Simulation summary

- Al-for-Si substitutional defect at the coincidence heterointerface between C54 TiSi2(001) and bcc Ta(110), substituting for Si 0.9 Å from the interface plane, one solute atom per 1.18 nm², matched at 6:15 surface cells, rotated by 10.7°, Ta strained by 1.6% and 0.2%, with a the shortest axis and c the longest: r²SCAN (remark: not checked against measurements; an idealized interface, with no sites tried inside the Ta) segregation energy from a substitutional site in bulk TiSi2 (negative if bound) -0.37 eV
- substitutional Co on Ti sites at the (113) twin boundary of C54-TiSi2, one impurity atom per 0.72 nm², a being the shortest cell edge and c the longest: RPBE (remark: not checked against measurements) segregation energy from a substitutional site in bulk TiSi2 (negative if bound) (most stable site) -1.60 eV